{"formula": "BaSrBi2S5", "sg": "Cm", "xc": "PBEsol", "direction-averaged optical dielectric constant": 9.723, "long-wavelength refractive index n∞ averaged over polarisation directions": 3.118}
{"formula": "hexagonal Na3P", "sg": "P63/mmc", "xc": "PET-OMAD-S (machine-learned potential)", "elastic tensor component C44 [GPa]": 11.10, "Poisson's ratio (Hill)": 0.252, "aggregate compressional wave velocity VP [km s⁻¹]": 4.960, "transverse acoustic velocity vT in polycrystalline form [km s⁻¹]": 2.857, "Debye characteristic temperature from elastic data [K]": 331.3}
{"formula": "AuNO2F6", "sg": "P2/m", "case": "at p = 0.5 GPa", "xc": "r2SCAN+D3(BJ)", "maximum first-shell bond length around gold [Å]": 1.908, "volumetric strain [%]": -2.441}
{"formula": "SrMgC2O6", "sg": "R-3", "case": "(0001) in-plane biaxial strain of +1%", "xc": "PBEsol", "calculated Eg^dir [eV]": 5.189}
{"formula": "Se", "sg": "C2/m", "case": "at p = 2 GPa", "xc": "r2SCAN+D3(BJ)", "maximum first-shell bond length around selenium [Å]": 2.156, "volumetric strain [%]": -10.09}
{"formula": "Sc2NbB6", "sg": "P6/mmm", "xc": "LDA (VWN)", "near-Fermi-level density of states (DOS, window half-width ≈ 0.2 eV) [states/eV per atom]": 0.182}
{"formula": "SrMg2AsP", "sg": "P3m1", "case": "superlattice, 1/1 stacking", "xc": "r2SCAN", "formation energy from the elements [eV per atom]": -1.15}
{"formula": "MoNiCuAl", "sg": "F-43m", "xc": "AM05+SOC", "calculated band gap Eg [eV]": 0.00}
{"formula": "BaCuGa", "sg": "P-6m2", "xc": "PBEsol", "min. optical phonon freq. at Γ (imag. as negative) [cm^-1]": 92.44}
{"formula": "BaLaZn2Si2", "sg": "P-3m1", "xc": "PBEsol", "resistivity–mean free path product in the basal plane [10⁻¹⁶ Ω m²]": 16.91, "ρλ product along [001] [10⁻¹⁶ Ω m²]": 44.62, "Poisson's ratio (Hill)": 0.222, "aggregate compressional wave velocity VP [km s⁻¹]": 4.745, "transverse acoustic velocity vT in polycrystalline form [km s⁻¹]": 2.837, "Debye characteristic temperature from elastic data [K]": 325.2}
{"formula": "SnPbHgO2Cl2", "sg": "Cm", "xc": "HSE06", "calculated band gap Eg [eV]": 2.94}
{"formula": "Zn2GeSiP4", "sg": "I-4", "xc": "AK13", "CBM effective mass [m0]": 0.60}
{"formula": "Sc2Te", "sg": "I4/mmm", "case": "(001) in-plane biaxial strain of +1.5%", "xc": "BEEF-vdW", "average volume per atom [Å³/atom]": 23.3}
{"formula": "W3N", "sg": "P6_322", "case": "lattice fixed to that of Ti3N", "xc": "rev-vdW-DF2", "near-Fermi-level density of states (DOS, window half-width ≈ 0.2 eV) [states/eV per atom]": 0.550}
{"formula": "stannite Ag2ZnGeSe4", "xc": "B3LYP", "calculated band gap Eg [eV]": 1.05}
{"formula": "Ag2CdGeO4", "sg": "I-4", "xc": "BLYP", "remark": "doubtful: it includes the strain energy of another functional's geometry", "formation energy from the elements [eV per atom]": -0.95}
{"formula": "AlZn3GaSe6", "sg": "R3m", "xc": "r2SCAN+D3(BJ)", "formation energy from the elements [eV per atom]": -0.76}
{"formula": "NbRhSb", "sg": "F-43m", "xc": "r2SCAN", "cell parameter a [Å]": 6.183, "crystallographic density Dx [g/cm3]": 8.924, "mean nearest-neighbour distance [Å]": 2.677}
{"formula": "LaRu2GeP", "sg": "I4mm", "case": "lattice fixed to that of SrRu2GeP", "xc": "HISS+SOC", "calculated band gap Eg [eV]": 0.00}
{"formula": "W3Cu2Al3", "sg": "P3m1", "xc": "LDA", "near-Fermi-level density of states (DOS, window half-width ≈ 0.2 eV) [states/eV per atom]": 0.598}
{"formula": "AgIn2Ga3S4Se4", "sg": "P2", "xc": "PET-OMat-S (machine-learned potential)", "GH [GPa]": 16.68, "VRH-averaged elastic modulus E [GPa]": 42.62, "highest phonon frequency at q = 0 for the cell used in the calculation [cm^-1]": 317.1, "E_mix (ref. AgIn5S4Se4 and AgGa5S4Se4, both P-42m) [meV/atom]": 8.294, "Poisson's ratio (Hill)": 0.277, "aggregate compressional wave velocity VP [km s⁻¹]": 3.452}
{"formula": "Ba2MgAl2As4", "sg": "C2/m", "xc": "r2SCAN+D3(BJ)-ATM", "average volume per atom [Å³/atom]": 25.3}
{"formula": "InAl2NP2", "sg": "I-4m2", "xc": "PBEsol", "directionally averaged hole effective mass (harmonic mean) [m0]": 0.181, "GH [GPa]": 44.04, "VRH-averaged elastic modulus E [GPa]": 114.9, "elastic tensor component C11 [GPa]": 177.1, "elastic tensor component C12 [GPa]": 68.28}
{"formula": "Na2HgSiS2Se2", "sg": "Fmm2", "xc": "PBEsol", "min. optical phonon freq. at Γ (imag. as negative) [cm^-1]": 28.44}
{"formula": "HgZn7S6Te2", "sg": "P3m1", "case": "+3% biaxial strain in (0001), no Poisson relaxation", "xc": "PET-OMat-S+D3(BJ) (machine-learned potential)", "E_strain [meV/atom]": 16.66, "average in-plane normal stress (+ tensile, − compressive) [GPa]": 3.712}
{"formula": "Mg3HgS2Se2", "sg": "R3m", "xc": "PBEsol", "directionally averaged hole effective mass (harmonic mean) [m0]": 0.394}
{"formula": "WP", "sg": "P63/mmc", "case": "started as NiAs type", "xc": "r2SCAN-L", "near-Fermi-level density of states (DOS, window half-width ≈ 0.2 eV) [states/eV per atom]": 0.397, "average vF [10⁵ m/s]": 6.523, "ΔE (vs. Pnma phase) [meV/atom]": 47.79}
{"formula": "Sn3S2Se2Te2", "sg": "P3m1", "xc": "vdW-DF-cx", "remark": "doubtful: it includes the strain energy of another functional's geometry", "formation energy from the elements [eV per atom]": -0.31}
{"formula": "InVO4", "sg": "Cmcm", "case": "+1.5% biaxial strain in the (100) plane, other dimensions held", "xc": "LDA", "E_strain [meV/atom]": 2.953, "average in-plane normal stress (+ tensile, − compressive) [GPa]": 2.353}
{"formula": "2H-YCuO2", "sg": "P6_3/mmc", "case": "+1% biaxial strain in (0001), no Poisson relaxation", "xc": "r2SCAN+rVV10", "calculated Eg^dir [eV]": 2.975}
{"formula": "Y2InCu3O6", "sg": "C2/m", "xc": "PBEsol", "remark": "doubtful", "directionally averaged hole effective mass (harmonic mean) [m0]": 2.663}
{"formula": "LaNiN2", "sg": "P4/mmm", "xc": "r2SCAN", "average volume per atom [Å³/atom]": 13.1}